cubic YbHg(110)/cubic InSb(110) | r2SCAN+rVV10 | shortest distance across: 2.90 Å | interface dipole: -1.07 eV
Er/Si(001) metal-semiconductor junction | r2SCAN | interface energy: -1.82 J/m²
Au(111) on top of GaN(10−10) (wurtzite structure) | r2SCAN+rVV10 with HSE06 band edges | electron barrier: 1.51 eV [measured: Au on GaN: Schottky barrier for electrons 0.844 eV (film, unintentionally doped n-type, HVPE, current-voltage)]
orthorhombic Ag2BaSnSe4(001)/cubic Ca2Ta2O7(100) heterojunction | r2SCAN+rVV10 with HSE06 band edges | valence offset (film less substrate): 2.00 eV | conduction offset (film less substrate): -0.84 eV